Relaxed structures from a DFT study of MoF6 adsorbed on Mo(110) precovered with 10.7 CO per nm²

They can include metastable forms and reference structures, such as a clean host or a free molecule. Learned potentials proposed many of the starting structures, and made any amorphous part.

A slab (C12F6Mo65O12, net moment 1.2 μB), relaxed in rev-vdW-DF2 with the first 32 atoms held:
95
Lattice="10.9074 0 0 -3.6358 10.2836 0 0 0 27.5" pbc="T T F"
Mo 0 0 6
Mo 2.727 0 6
Mo 5.454 0 6
Mo 8.181 0 6
Mo -0.909 2.571 6
Mo 1.818 2.571 6
Mo 4.545 2.571 6
Mo 7.272 2.571 6
Mo -1.818 5.142 6
Mo 0.909 5.142 6
Mo 3.636 5.142 6
Mo 6.363 5.142 6
Mo -2.727 7.713 6
Mo 0 7.713 6
Mo 2.727 7.713 6
Mo 5.454 7.713 6
Mo 0.909 1.285 8.226
Mo 3.636 1.285 8.226
Mo 6.363 1.285 8.226
Mo 9.089 1.285 8.226
Mo 0 3.856 8.226
Mo 2.727 3.856 8.226
Mo 5.454 3.856 8.226
Mo 8.181 3.856 8.226
Mo -0.909 6.427 8.226
Mo 1.818 6.427 8.226
Mo 4.545 6.427 8.226
Mo 7.272 6.427 8.226
Mo -1.818 8.998 8.226
Mo 0.909 8.998 8.226
Mo 3.636 8.998 8.226
Mo 6.363 8.998 8.226
Mo 8.176 0 10.446
Mo -0.907 2.57 10.423
Mo 7.269 2.574 10.445
Mo -0.009 7.705 10.419
Mo 2.72 7.705 10.432
Mo 5.455 7.706 10.411
Mo 8.179 7.706 10.42
Mo 7.27 10.272 10.436
Mo 2.736 0.006 10.47
Mo 5.451 0.009 10.475
Mo 1.831 2.583 10.458
Mo 4.543 2.575 10.514
Mo -1.811 5.146 10.453
Mo 0.915 5.14 10.453
Mo 3.63 5.123 10.478
Mo 6.362 5.126 10.466
Mo 0.936 1.312 12.644
Mo 3.724 9.015 12.647
Mo 6.389 1.304 12.665
Mo 9.105 1.3 12.655
Mo 3.595 1.357 12.721
Mo 5.471 3.826 12.711
Mo 8.199 3.84 12.669
Mo 0.04 3.866 12.659
Mo 2.704 3.872 12.725
Mo -0.922 6.441 12.678
Mo 4.542 6.414 12.658
Mo 7.253 6.424 12.676
Mo 1.812 6.464 12.669
Mo 6.423 9.041 12.677
Mo -1.762 9.053 12.7
Mo 0.971 9.076 12.681
C 1.984 10.077 14.085
C 3.549 6.377 14.439
C 0.98 7.028 14.439
C 6.256 6.547 14.461
C -1.84 6.767 14.474
C -0.942 9.445 14.521
C 0.73 1.719 14.623
C 7.784 4.153 14.637
C -0.217 4.362 14.622
C 4.423 8.995 14.565
C 7.184 9.258 14.559
C 8.759 1.552 14.657
F 3.698 1.651 14.82
F 5.201 3.729 14.806
O 6.036 0.644 14.866
F 2.699 3.852 14.893
O 3.386 6.362 15.593
O 6.097 6.566 15.615
O -2.017 6.869 15.619
O 0.802 7.221 15.573
O 4.53 9.006 15.715
O 7.332 9.313 15.708
O -0.731 9.584 15.652
O 8.67 1.587 15.804
O 0.686 1.808 15.771
O 7.668 4.235 15.781
O -0.25 4.512 15.767
Mo 3.968 3.046 16.256
F 5.35 2.096 17.005
F 4.222 4.535 17.295
F 2.689 2.364 17.386

A slab (C12F6Mo65O12, net moment 1.2 μB), relaxed in rev-vdW-DF2 with the first 32 atoms held:
95
Lattice="10.9074 0 0 -3.6358 10.2836 0 0 0 27.5" pbc="T T F"
Mo 0 0 6
Mo 2.727 0 6
Mo 5.454 0 6
Mo 8.181 0 6
Mo -0.909 2.571 6
Mo 1.818 2.571 6
Mo 4.545 2.571 6
Mo 7.272 2.571 6
Mo -1.818 5.142 6
Mo 0.909 5.142 6
Mo 3.636 5.142 6
Mo 6.363 5.142 6
Mo -2.727 7.713 6
Mo 0 7.713 6
Mo 2.727 7.713 6
Mo 5.454 7.713 6
Mo 0.909 1.285 8.226
Mo 3.636 1.285 8.226
Mo 6.363 1.285 8.226
Mo 9.089 1.285 8.226
Mo 0 3.856 8.226
Mo 2.727 3.856 8.226
Mo 5.454 3.856 8.226
Mo 8.181 3.856 8.226
Mo -0.909 6.427 8.226
Mo 1.818 6.427 8.226
Mo 4.545 6.427 8.226
Mo 7.272 6.427 8.226
Mo -1.818 8.998 8.226
Mo 0.909 8.998 8.226
Mo 3.636 8.998 8.226
Mo 6.363 8.998 8.226
Mo -0.907 2.567 10.422
Mo 0.917 5.143 10.448
Mo -0.009 7.701 10.421
Mo 2.714 7.723 10.429
Mo 5.446 7.693 10.446
Mo 8.178 7.704 10.416
Mo 4.554 10.275 10.441
Mo 7.271 10.273 10.442
Mo 2.731 0.011 10.464
Mo 5.451 0.018 10.474
Mo 1.836 2.585 10.469
Mo 4.53 2.585 10.5
Mo 7.258 2.56 10.47
Mo -1.816 5.137 10.454
Mo 3.633 5.142 10.492
Mo 6.372 5.113 10.456
Mo 6.377 1.294 12.617
Mo 4.573 6.456 12.586
Mo 0.938 1.309 12.653
Mo 3.638 1.345 12.723
Mo 9.106 1.277 12.673
Mo 5.469 3.848 12.697
Mo 8.2 3.824 12.67
Mo 0.029 3.864 12.659
Mo 2.692 3.858 12.723
Mo -0.915 6.441 12.687
Mo 7.269 6.419 12.679
Mo 1.817 6.471 12.703
Mo 3.695 9.028 12.67
Mo 6.421 9.045 12.688
Mo -1.767 9.059 12.701
Mo 0.953 9.08 12.656
C 3.043 6.201 14.342
C 1.956 9.861 14.254
C 6.279 6.488 14.448
C 0.853 7.113 14.413
C -1.893 6.769 14.461
C -0.996 9.513 14.524
C 8.556 1.405 14.633
C 0.594 1.712 14.618
C 7.808 4.097 14.649
C -0.202 4.385 14.619
C 4.411 8.813 14.558
C 7.146 9.235 14.581
F 3.884 1.611 14.796
F 5.156 3.838 14.788
F 2.668 3.683 14.89
O 2.127 10.217 15.367
O 3.323 6.143 15.475
O 6.026 6.464 15.582
O -2.052 6.868 15.611
O 0.706 7.303 15.555
O 4.525 8.741 15.706
O 7.291 9.278 15.729
O -0.797 9.664 15.656
O 8.372 1.393 15.772
O 0.494 1.8 15.765
O 7.703 4.181 15.793
O -0.219 4.556 15.762
Mo 4.001 3.025 16.246
F 5.555 2.273 16.864
F 2.717 2.192 17.254
F 4.088 4.424 17.439

A slab (C12F6Mo65O12), relaxed in rev-vdW-DF2 with the first 32 atoms held:
95
Lattice="10.9074 0 0 -3.6358 10.2836 0 0 0 27.5" pbc="T T F"
Mo 0 0 6
Mo 2.727 0 6
Mo 5.454 0 6
Mo 8.181 0 6
Mo -0.909 2.571 6
Mo 1.818 2.571 6
Mo 4.545 2.571 6
Mo 7.272 2.571 6
Mo -1.818 5.142 6
Mo 0.909 5.142 6
Mo 3.636 5.142 6
Mo 6.363 5.142 6
Mo -2.727 7.713 6
Mo 0 7.713 6
Mo 2.727 7.713 6
Mo 5.454 7.713 6
Mo 0.909 1.285 8.226
Mo 3.636 1.285 8.226
Mo 6.363 1.285 8.226
Mo 9.089 1.285 8.226
Mo 0 3.856 8.226
Mo 2.727 3.856 8.226
Mo 5.454 3.856 8.226
Mo 8.181 3.856 8.226
Mo -0.909 6.427 8.226
Mo 1.818 6.427 8.226
Mo 4.545 6.427 8.226
Mo 7.272 6.427 8.226
Mo -1.818 8.998 8.226
Mo 0.909 8.998 8.226
Mo 3.636 8.998 8.226
Mo 6.363 8.998 8.226
Mo 5.442 0.008 10.418
Mo 7.26 2.579 10.418
Mo 9.078 5.15 10.418
Mo -0.012 7.72 10.418
Mo 8.18 0 10.487
Mo 1.837 2.556 10.458
Mo 4.548 2.568 10.458
Mo 9.997 2.57 10.487
Mo 0.908 5.141 10.488
Mo 3.655 5.127 10.458
Mo 6.366 5.139 10.458
Mo -2.724 7.709 10.457
Mo 2.726 7.712 10.488
Mo 5.473 7.698 10.458
Mo -3.617 10.269 10.457
Mo -0.906 10.28 10.457
Mo 9.061 1.302 12.624
Mo -0.029 3.873 12.624
Mo 1.79 6.443 12.625
Mo 3.607 9.015 12.624
Mo 0.915 1.277 12.682
Mo 3.653 1.269 12.711
Mo 6.361 1.28 12.661
Mo 2.732 3.849 12.684
Mo 5.471 3.84 12.711
Mo 8.179 3.851 12.661
Mo -0.91 6.421 12.661
Mo 4.55 6.42 12.684
Mo 7.289 6.411 12.711
Mo -1.8 8.981 12.71
Mo 0.908 8.992 12.661
Mo 6.37 8.99 12.681
C -0.04 1.957 14.328
C 1.78 4.518 14.339
C 3.597 7.087 14.339
C 5.404 9.657 14.327
C 2.965 1.74 14.571
C 4.784 4.31 14.571
C 6.601 6.884 14.571
C -2.492 9.458 14.566
C 6.141 1.407 14.696
C 7.959 3.98 14.695
C -1.132 6.551 14.694
C 0.686 9.12 14.694
O -0.418 2.233 15.404
O 1.405 4.779 15.42
O 3.224 7.349 15.42
O 5.014 9.917 15.403
O 2.77 1.872 15.708
O 4.591 4.442 15.709
O 6.408 7.018 15.708
O -2.686 9.592 15.704
O 6.062 1.45 15.845
O 7.882 4.027 15.845
O -1.208 6.594 15.843
O 0.61 9.164 15.844
F 8.749 1.505 17.755
F 0.417 1.299 18.135
F 6.208 9.441 18.105
Mo 9.822 0.742 19.05
F 8.318 0.18 19.954
F 9.805 2.327 19.989
F 7.253 10.268 20.348

A slab (C12F6Mo65O12, net moment 1.2 μB), relaxed in rev-vdW-DF2 with the first 32 atoms held:
95
Lattice="10.9074 0 0 -3.6358 10.2836 0 0 0 27.5" pbc="T T F"
Mo 0 0 6
Mo 2.727 0 6
Mo 5.454 0 6
Mo 8.181 0 6
Mo -0.909 2.571 6
Mo 1.818 2.571 6
Mo 4.545 2.571 6
Mo 7.272 2.571 6
Mo -1.818 5.142 6
Mo 0.909 5.142 6
Mo 3.636 5.142 6
Mo 6.363 5.142 6
Mo -2.727 7.713 6
Mo 0 7.713 6
Mo 2.727 7.713 6
Mo 5.454 7.713 6
Mo 0.909 1.285 8.226
Mo 3.636 1.285 8.226
Mo 6.363 1.285 8.226
Mo 9.089 1.285 8.226
Mo 0 3.856 8.226
Mo 2.727 3.856 8.226
Mo 5.454 3.856 8.226
Mo 8.181 3.856 8.226
Mo -0.909 6.427 8.226
Mo 1.818 6.427 8.226
Mo 4.545 6.427 8.226
Mo 7.272 6.427 8.226
Mo -1.818 8.998 8.226
Mo 0.909 8.998 8.226
Mo 3.636 8.998 8.226
Mo 6.363 8.998 8.226
Mo -0.907 2.566 10.421
Mo -0.01 7.701 10.421
Mo 2.725 7.706 10.435
Mo 5.455 7.71 10.412
Mo 8.18 7.705 10.418
Mo 4.551 10.272 10.442
Mo 7.273 10.275 10.443
Mo 2.732 0.009 10.462
Mo 5.452 0.013 10.475
Mo 1.833 2.582 10.464
Mo 4.53 2.582 10.499
Mo 7.257 2.558 10.468
Mo -1.815 5.139 10.453
Mo 0.916 5.138 10.453
Mo 3.632 5.127 10.478
Mo 6.359 5.125 10.469
Mo 6.377 1.295 12.618
Mo 0.956 9.058 12.65
Mo 0.939 1.303 12.654
Mo 3.632 1.346 12.72
Mo 9.109 1.284 12.667
Mo 5.47 3.833 12.707
Mo 8.202 3.827 12.667
Mo 0.044 3.862 12.661
Mo 2.706 3.865 12.723
Mo -0.922 6.431 12.674
Mo 4.536 6.415 12.656
Mo 7.253 6.42 12.676
Mo 1.817 6.458 12.671
Mo 3.708 9.033 12.672
Mo 6.419 9.034 12.683
Mo -1.762 9.053 12.698
C 2.008 9.871 14.219
C 3.548 6.316 14.437
C 1.004 7.054 14.441
C 6.267 6.506 14.467
C -1.821 6.769 14.475
C 4.505 8.93 14.547
C 7.237 9.223 14.544
C -0.916 9.456 14.503
C 8.569 1.493 14.621
C 0.601 1.713 14.618
C 7.821 4.154 14.638
C -0.177 4.391 14.619
F 3.83 1.618 14.803
F 5.206 3.771 14.805
F 2.71 3.782 14.885
O 2.153 10.255 15.329
O 3.395 6.27 15.592
O 6.107 6.507 15.62
O -1.993 6.868 15.621
O 0.832 7.25 15.575
O -0.707 9.598 15.635
O 4.629 8.904 15.696
O 7.387 9.268 15.693
O 8.391 1.504 15.762
O 0.501 1.799 15.764
O 7.724 4.242 15.784
O -0.195 4.55 15.763
Mo 4.003 3.03 16.25
F 5.508 2.222 16.914
F 2.665 2.27 17.241
F 4.164 4.438 17.423

A slab (C12F6Mo65O12), relaxed in rev-vdW-DF2 with the first 32 atoms held:
95
Lattice="10.9074 0 0 -3.6358 10.2836 0 0 0 27.5" pbc="T T F"
Mo 0 0 6
Mo 2.727 0 6
Mo 5.454 0 6
Mo 8.181 0 6
Mo -0.909 2.571 6
Mo 1.818 2.571 6
Mo 4.545 2.571 6
Mo 7.272 2.571 6
Mo -1.818 5.142 6
Mo 0.909 5.142 6
Mo 3.636 5.142 6
Mo 6.363 5.142 6
Mo -2.727 7.713 6
Mo 0 7.713 6
Mo 2.727 7.713 6
Mo 5.454 7.713 6
Mo 0.909 1.285 8.226
Mo 3.636 1.285 8.226
Mo 6.363 1.285 8.226
Mo 9.089 1.285 8.226
Mo 0 3.856 8.226
Mo 2.727 3.856 8.226
Mo 5.454 3.856 8.226
Mo 8.181 3.856 8.226
Mo -0.909 6.427 8.226
Mo 1.818 6.427 8.226
Mo 4.545 6.427 8.226
Mo 7.272 6.427 8.226
Mo -1.818 8.998 8.226
Mo 0.909 8.998 8.226
Mo 3.636 8.998 8.226
Mo 6.363 8.998 8.226
Mo 5.442 0.008 10.416
Mo 7.26 2.579 10.417
Mo 9.078 5.15 10.418
Mo -0.012 7.721 10.417
Mo 8.181 0 10.487
Mo -0.909 2.571 10.488
Mo 1.838 2.557 10.458
Mo 4.548 2.569 10.457
Mo 0.909 5.142 10.488
Mo 3.656 5.128 10.458
Mo 6.366 5.14 10.458
Mo -2.723 7.711 10.458
Mo 2.727 7.713 10.487
Mo 5.474 7.699 10.458
Mo -3.616 10.27 10.458
Mo -0.906 10.281 10.457
Mo 9.064 1.305 12.625
Mo -0.026 3.876 12.625
Mo 1.792 6.447 12.625
Mo 3.611 9.017 12.625
Mo 0.916 1.281 12.684
Mo 3.656 1.272 12.709
Mo 6.366 1.285 12.658
Mo 5.474 3.843 12.711
Mo 2.734 3.852 12.684
Mo 8.184 3.856 12.66
Mo -0.906 6.427 12.66
Mo 4.552 6.423 12.684
Mo 7.292 6.414 12.711
Mo -1.798 8.985 12.711
Mo 0.912 8.998 12.658
Mo 6.37 8.994 12.684
C -0.035 1.953 14.338
C 1.785 4.526 14.339
C 3.603 7.095 14.34
C 5.421 9.665 14.34
C 2.969 1.762 14.563
C 4.797 4.325 14.573
C 6.615 6.897 14.571
C -2.474 9.467 14.573
C 6.175 1.434 14.691
C 7.984 4.007 14.694
C -1.104 6.58 14.695
C 0.72 9.144 14.691
O -0.406 2.216 15.42
O 1.414 4.788 15.42
O 3.232 7.358 15.421
O 5.049 9.929 15.421
O 2.77 1.903 15.699
O 4.606 4.462 15.71
O 6.425 7.032 15.709
O -2.665 9.603 15.71
O 6.114 1.486 15.842
O 7.915 4.059 15.844
O -1.171 6.633 15.844
O 0.656 9.19 15.842
F 2.886 0.229 18.236
F 4.387 2.368 18.229
F 5.471 0.013 18.503
Mo 4.143 0.947 19.38
F 2.814 1.882 20.248
F 5.399 1.661 20.524
F 0.267 9.812 20.531
